| Compound | System | Theory | Remark | Result |
|---|---|---|---|---|
| gas-phase reaction P(OiPr)3 → P(OiPr)2 + OiPr | - | a collision-limit estimate on ωB97M-V//PBE0-D3(BJ) | not checked against measurements | maximum possible log10 k∞ at 200 °C, k∞ in s⁻¹ -22.9; maximum possible log10 k∞ at 300 °C, k∞ in s⁻¹ -15.3; maximum possible log10 k∞ at 400 °C, k∞ in s⁻¹ -9.9 |
| amorphous In-Ga-Zn oxide (In:Ga:Zn = 2:1:1) | Ga atom (bonded to 4 O; 3.13 Å from the defect) at interstitial H (charge +1; as a hydroxyl; nearest metals In at 2.6 Å, In at 2.8 Å, Ga at 2.8 Å, In at 2.9 Å and Ga at 3.1 Å) | HSE06 on r2SCAN geometries | such values missed their lab check; a learned potential made the glass | ⁷¹Ga QCC (C_Q) 19.2 MHz |